Calculated properties

Crystal	Space group	Method	Result
CoNiCuAl<sub>2</sub>	P3m1	PET-OMat-S (machine-learned potential)	elastic stiffness c44 44.22 GPa; Poisson's ratio (Hill) 0.321; aggregate compressional wave velocity V<sub>P</sub> 5.971 km/s; shear sound speed (polycrystalline) 3.063 km/s; Debye temperature from elastic constants 431.1 K
Fe3CoNi12	P4/mmm	MACE-MPA-0 (machine-learned potential)	elastic stiffness c44 135.0 GPa; Poisson's ratio (Hill) 0.290
Cd<sub>2</sub>SePo	I-42d	PET-MAD-S 1.6 (machine-learned potential)	elastic stiffness c44 17.25 GPa; ω<sub>max</sub>(Γ) of the simulation cell 169.8 1/cm; Poisson's ratio (Hill) 0.362; aggregate compressional wave velocity V<sub>P</sub> 2.988 km/s; shear sound speed (polycrystalline) 1.390 km/s; Debye temperature from elastic constants 145.0 K
SrOs<sub>2</sub>O<sub>6</sub>	P-31m	DFT (PBEsol)	elastic stiffness c44 37.73 GPa; Poisson's ratio (Hill) 0.339; aggregate compressional wave velocity V<sub>P</sub> 4.414 km/s; shear sound speed (polycrystalline) 2.177 km/s; Debye temperature from elastic constants 303.7 K